Simulation summary

| Formula | Symmetry | Theory | Result | lab value |
|---|---|---|---|---|
| Li15Ga4 | R-3m | DFT (PBE) | V/N 16 A^3/atom | - |
| ilmenite NaNbO3 | - | DFT (PBE) | mass density 4.10 g/cc; energy relative to competing phases -64 meV atom⁻¹; cohesive energy (E_coh) 6.01 eV atom⁻¹ | NaNbO3 (lueshite, Pbcm): density = 4.575 g/cm³ (X-ray density) |